Computed values

According to HSE06 on r2SCAN geometries, a Zn atom (neighbours O at 1.91, 2.03, 2.03 and 2.10 Å; H at 1.78 Å; nearest metal Zn at 2.93 Å; 1.78 Å from the defect) at interstitial H (charge 0; as H on metal; nearest metals Zn at 1.8 Å, Zn at 2.7 Å, Ga at 3.0 Å, Ga at 3.3 Å and Ga at 3.3 Å) in amorphous form of InGaZnO4 (remark: a learned potential made the glass; this form is never the stable one in HSE06) has a net s spin on the atom (in its PAW sphere) of -0.004 electrons, a net p spin on the atom (in its PAW sphere) of 0.015 electrons and a net d spin on the atom (in its PAW sphere) of 0.057 electrons.